- baddeleyite-type hafnium(IV) oxide, nearest-neighbor C_O–Y_Hf pair, defect charge 0, O site with CN = 3, C1 point symmetry: PBEsol at r2SCAN's lattice bond length C-O (at the defect) 1.457 Å